Computed values

crystal; symmetry; method; remark; result
HfTiNbRh; P4mm, no. 99; DFT (r2SCAN); elastically unstable; "C11 184 GPa; C12 197 GPa; C13 122 GPa; C33 208 GPa; C44 77.8 GPa; C66 58.6 GPa"
YRhPt4; Cmmm, no. 65; DFT (r2SCAN); -; "C11 318 GPa; C12 152 GPa; C13 135 GPa; C22 311 GPa; C23 129 GPa; C33 401 GPa"
Sn3Se2Cl2; C2/m, no. 12; r2SCAN+rVV10 shifted to the HSE06 gap; -; "static refractive index n(0) 3.13; ion-clamped dielectric constant 9.80; index of refraction n for 589 nm light 4.01; long-wavelength birefringence 0.760; birefringence (λ = 589 nm) 1.728; optical absorption edge at 1 μm⁻¹ (direct transitions only) 1.50 eV"
Mg3Au2In; Pmc21, no. 26; DFT (r2SCAN); -; "ε_2^inter(0.5 eV) 128; ε_2^inter(0.75 eV) 78; ε_2^inter(1 eV) 61; ε_2^inter(1.25 eV) 38; ε_2^inter(1.5 eV) 28; ε_2^inter(2 eV) 14"